DFT results

- monoclinic RhNaRb₂I₅Br in Cm: HSE06 (remark: doubtful: it includes the strain energy of another functional's geometry) ΔE_mix vs. P-3m1 Rb₂NaRhBr₆ and P-3m1 Rb₂NaRhI₆ 2.026 meV per atom
- monoclinic RhNaRb₂I₂Br₄ in C2/m: PBEsol (remark: doubtful: the cell and its end members may not have kept one structure) ΔE_mix vs. P-3m1 Rb₂NaRhBr₆ and P-3m1 Rb₂NaRhI₆ -0.807 meV per atom